{"compound": "Ta2PdSe6", "space_group": "No. 12", "system": "bismuth on the selenium site (site 2 of 3), 1-in-18 replacement", "method": "MS0", "remark": "doubtful: it includes the strain energy of another functional's geometry", "substitution energy [eV]": 2.0}